{"formula": "triclinic Rb2H4ZnCdO2I6", "sg": "P1, no. 1", "xc": "revPBE+D3(BJ)", "remark": "doubtful: it includes the strain energy of another functional's geometry", "ΔH_mix relative to RbH2CdOI3 (Cc) and RbH2ZnOI3 (Cc) [meV per atom]": -1.138}